Simulation summary

gaseous Fe(CO)3(py), name: tricarbonyl(pyridine)iron by ωB97M-V//ωB97X-D3(BJ) (remark: a ground state's spin is unsure) → energy change on structural relaxation of the cation after vertical ionization -0.71 eV
gaseous VH(OEt)3, name: triethoxohydridovanadium by ωB97M-V//ωB97X-D3(BJ) → E(cation, rearranged minimum) − E(cation, neutral geometry) -1.75 eV, anion relaxation energy (E<sub>relaxed</sub> − E<sub>neutral</sub> geometry) -0.92 eV